Calculated properties

binary-encounter-Bethe (BEB) theory on Hartree-Fock orbitals with an ωB97M-V threshold predicts that gaseous GeH3(OtBu) (name: (tert-butoxy)germane) (remark: this method missed its lab check) has a maximum total EI cross section of 16.1 Å².

binary-encounter-Bethe (BEB) theory on G0W0 levels//ωB97X-D3(BJ) gives gaseous Ti(NMe2)(OH)3 (name: (dimethylamido)trihydroxotitanium) (remark: not checked against measurements) a maximum total EI cross section of 18.7 Å² and an electron ionization (EI) cross-section peak energy of 82 eV.

binary-encounter-Bethe (BEB) theory on Hartree-Fock orbitals with an ωB97M-V threshold gives gaseous AlCl2(NHtBu) (name: (tert-butylamido)dichloroaluminium) (remark: this method missed its lab check) a maximum total EI cross section of 20.9 Å².

binary-encounter-Bethe (BEB) theory on G0W0 levels//ωB97X-D3(BJ) gives gaseous Zr(NHtBu)(OMe)3 (name: (tert-butylamido)trimethoxozirconium) (remark: not checked against measurements) a maximum total EI cross section of 34.4 Å² and an electron ionization (EI) cross-section peak energy of 77 eV.

binary-encounter-Bethe (BEB) theory on G0W0 levels//ωB97X-D3(BJ) predicts that gaseous Cu(OH) (name: hydroxocopper) (remark: not checked against measurements) has a maximum total EI cross section of 6.38 Å² and an electron ionization (EI) cross-section peak energy of 114 eV.

binary-encounter-Bethe (BEB) theory on G0W0 levels//ωB97X-D3(BJ) predicts that gaseous Hf(NMe2)(OH)3 (name: (dimethylamido)trihydroxohafnium) (remark: not checked against measurements) has a maximum total EI cross section of 19.7 Å² and an electron ionization (EI) cross-section peak energy of 80 eV.

binary-encounter-Bethe (BEB) theory on G0W0 levels//ωB97X-D3(BJ) predicts that gaseous AlF3(PMe3) (name: trifluoro(trimethylphosphine)aluminium) (remark: this method missed its lab check) has a maximum total EI cross section of 17.6 Å².

binary-encounter-Bethe (BEB) theory on G0W0 levels//ωB97X-D3(BJ) gives gaseous Mg(tBu)2 (name: bis(tert-butyl)magnesium) (remark: this method missed its lab check) a maximum total EI cross section of 28.1 Å².

binary-encounter-Bethe (BEB) theory on G0W0 levels//ωB97X-D3(BJ) predicts that gaseous Zr(OMe)3(OSiMe3) (name: trimethoxo(trimethylsiloxo)zirconium) (remark: not checked against measurements) has a maximum total EI cross section of 34.2 Å² and an electron ionization (EI) cross-section peak energy of 77 eV.

binary-encounter-Bethe (BEB) theory on G0W0 levels//ωB97X-D3(BJ) predicts that gaseous Ru(PMe3) (name: (trimethylphosphine)ruthenium) (remark: not checked against measurements) has a maximum total EI cross section of 23.8 Å² and an electron ionization (EI) cross-section peak energy of 64 eV.

binary-encounter-Bethe (BEB) theory on G0W0 levels//ωB97X-D3(BJ) predicts that gaseous GeCl2(SMe2) (name: dichloro(dimethyl sulfide)germanium) (remark: this method missed its lab check) has a maximum total EI cross section of 21.2 Å².

binary-encounter-Bethe (BEB) theory on Hartree-Fock orbitals with an ωB97M-V threshold predicts that gaseous InMe(NCO) (name: (isocyanato)(methyl)indium) (remark: this method missed its lab check) has a maximum total EI cross section of 11.0 Å².

binary-encounter-Bethe (BEB) theory on Hartree-Fock orbitals with an ωB97M-V threshold predicts that gaseous CFBr2 (name: dibromofluoromethyl radical) (remark: this method missed its lab check) has a maximum total EI cross section of 9.85 Å².

binary-encounter-Bethe (BEB) theory on G0W0 levels//ωB97X-D3(BJ) predicts that gaseous GeH2(OH)2 (name: dihydroxygermane) (remark: this method missed its lab check) has a maximum total EI cross section of 7.84 Å².

binary-encounter-Bethe (BEB) theory on G0W0 levels//ωB97X-D3(BJ) gives gaseous RuH2Cl2 (name: dichlorodihydridoruthenium) (remark: not checked against measurements) a maximum total EI cross section of 13.3 Å² and an electron ionization (EI) cross-section peak energy of 71 eV.

binary-encounter-Bethe (BEB) theory on Hartree-Fock orbitals with an ωB97M-V threshold predicts that gaseous BCl3(thf) (name: trichloro(tetrahydrofuran)boron) (remark: this method missed its lab check) has a maximum total EI cross section of 21.6 Å².

binary-encounter-Bethe (BEB) theory on G0W0 levels//ωB97X-D3(BJ) gives gaseous HfClBr3 (name: tribromochlorohafnium) (remark: not checked against measurements) a maximum total EI cross section of 19.7 Å² and an electron ionization (EI) cross-section peak energy of 64 eV.

binary-encounter-Bethe (BEB) theory on G0W0 levels//ωB97X-D3(BJ) gives gaseous TaCl4(NH2) (name: amidotetrachlorotantalum) (remark: not checked against measurements) a maximum total EI cross section of 20.7 Å² and an electron ionization (EI) cross-section peak energy of 70 eV.

binary-encounter-Bethe (BEB) theory on Hartree-Fock orbitals with an ωB97M-V threshold gives gaseous GaMe2(NHMe) (name: dimethyl(methylamido)gallium) (remark: this method missed its lab check) a maximum total EI cross section of 14.3 Å².

binary-encounter-Bethe (BEB) theory on G0W0 levels//ωB97X-D3(BJ) gives gaseous BMe2(OCH2CF3) (name: dimethyl(2,2,2-trifluoroethoxy)borane) (remark: this method missed its lab check) a maximum total EI cross section of 16.7 Å².

binary-encounter-Bethe (BEB) theory on G0W0 levels//ωB97X-D3(BJ) predicts that gaseous Pd(OH)(hfac) (name: (hexafluoroacetylacetonato)(hydroxo)palladium) (remark: not checked against measurements) has a maximum total EI cross section of 25.7 Å² and an electron ionization (EI) cross-section peak energy of 102 eV.

binary-encounter-Bethe (BEB) theory on G0W0 levels//ωB97X-D3(BJ) predicts that gaseous SnF4(py) (name: tetrafluoro(pyridine)tin) (remark: this method missed its lab check) has a maximum total EI cross section of 19.6 Å².

binary-encounter-Bethe (BEB) theory on Hartree-Fock orbitals with an ωB97M-V threshold gives gaseous Ga(vinyl)2 (name: divinylgallium) (remark: this method missed its lab check) a maximum total EI cross section of 13.1 Å².

binary-encounter-Bethe (BEB) theory on G0W0 levels//ωB97X-D3(BJ) gives gaseous IrO2Br2 (name: dibromodioxoiridium) (remark: not checked against measurements) a maximum total EI cross section of 16.0 Å² and an electron ionization (EI) cross-section peak energy of 76 eV.